LDA run on BiSbTe2S (space group No. 10) finished: formation energy = -0.3 eV/atom
PBEsol run on TiNi5 (space group Cmmm) finished: formation energy = -0.3 eV/atom